Simulation summary

When a surface Mo atom (bonded to H and 10 Mo, and to C of the adsorbate; 0.1 Å above the adsorbate-free surface's top heavy atom) beside intact adsorbed Ta(NtBu)(NEt2)3 on bare Mo(110) (coverage 0.65 per nm²) is calculated with r2SCAN ΔSCF on r2SCAN+rVV10 geometries (remark: its lab check passed, but had no case like this), the Mo 3d5/2 core-level binding energy (CLBE, Fermi-level reference, aligned to one measured peak) is 227.70 eV, the Mo 3d5/2 core-level shift with respect to the substrate line is -0.19 eV, the initial-state contribution to the substrate-referenced molybdenum 3d5/2 binding-energy shift is -0.07 eV and the relaxation contribution to the Mo 3d5/2 chemical shift with respect to the substrate peak is -0.12 eV.